Calculated properties

r2SCAN run on ZnNiCr₄S₈ (space group #216) finished: formation energy per atom = -0.98 eV atom⁻¹
r2SCAN run on Sc₂CuGa₉ (space group #123) finished: formation energy per atom = -0.29 eV atom⁻¹
r2SCAN+U run on Cs₃Pu₄Br₁₂ (space group #204) finished: formation energy per atom = -1.99 eV atom⁻¹
r2SCAN run on YHfIrO₆ (space group #163) finished: formation energy per atom = -2.59 eV atom⁻¹
r2SCAN+U run on Cr₃Ti₂O₁₂ (space group #60) finished: formation energy per atom = -2.21 eV atom⁻¹
r2SCAN+rVV10 run on La₅S₈ (space group #82) finished: formation energy per atom = -2.34 eV atom⁻¹
r2SCAN+U run on Fe₃OF₅ (space group #65) finished: formation energy per atom = -2.37 eV atom⁻¹
r2SCAN run on Pd₆Ag₅As (space group #71) finished: formation energy per atom = -0.17 eV atom⁻¹
r2SCAN run on Ba₈Pd₄Pt (space group #166) finished: formation energy per atom = -0.53 eV atom⁻¹
r2SCAN run on Ni₂RhZnN (space group #123) finished: formation energy per atom = -0.12 eV atom⁻¹
r2SCAN run on Ta2MnB2 (space group Immm) finished: formation energy per atom = -0.67 eV atom⁻¹
r2SCAN run on Ba₂YReO₆ (space group #225) finished: formation energy per atom = -2.92 eV atom⁻¹
r2SCAN run on MoCu₅ (space group #123) finished: formation energy per atom = 0.09 eV atom⁻¹
r2SCAN run on Ba8Si6Bi (space group Pbcn) finished: formation energy per atom = -0.64 eV atom⁻¹
r2SCAN+rVV10 run on BaAu₂SnTe₄ (space group #23) finished: formation energy per atom = -0.61 eV atom⁻¹
r2SCAN run on PuHF (space group P4/nmm) finished: formation energy per atom = -2.12 eV atom⁻¹
r2SCAN+rVV10 run on CdZrCl₆ (space group #162) finished: formation energy per atom = -1.82 eV atom⁻¹
r2SCAN run on Hf₂GeAs (space group #123) finished: formation energy per atom = -0.91 eV atom⁻¹
r2SCAN run on Co₅RhS₈ (space group #216) finished: formation energy per atom = -0.50 eV atom⁻¹
r2SCAN run on Cs2CeO3 (space group Cmc21) finished: formation energy per atom = -2.52 eV atom⁻¹
r2SCAN run on Ta3Ga2N (space group P4132) finished: formation energy per atom = -0.62 eV atom⁻¹
r2SCAN+rVV10 run on C₇H₁₀AgN₃O₃ (space group #2) finished: formation energy per atom = -0.16 eV atom⁻¹
r2SCAN run on SrPtV₂O₈ (space group #164) finished: formation energy per atom = -2.22 eV atom⁻¹
r2SCAN+rVV10 run on Ag₂MgAsSe₄ (space group #82) finished: formation energy per atom = -0.34 eV atom⁻¹
r2SCAN+rVV10 run on LaInBr (space group #166) finished: formation energy per atom = -1.39 eV atom⁻¹
r2SCAN run on RhZnGe (space group #129) finished: formation energy per atom = -0.30 eV atom⁻¹
r2SCAN run on YPd₂Zn (space group #59) finished: formation energy per atom = -0.77 eV atom⁻¹
r2SCAN run on Zr4GaSnN2 (space group P-6m2) finished: formation energy per atom = -1.24 eV atom⁻¹
r2SCAN+rVV10 run on C₁₈H₂₀Cl₆N₂Si₂ (space group #2) finished: formation energy per atom = -0.29 eV atom⁻¹
r2SCAN run on Ag₂Au₃ (space group #2) finished: formation energy per atom = -0.06 eV atom⁻¹
r2SCAN run on CuNO3 (space group R-3c) finished: formation energy per atom = -0.29 eV atom⁻¹
r2SCAN run on Rb₂PrGdO₄ (space group #164) finished: formation energy per atom = -2.79 eV atom⁻¹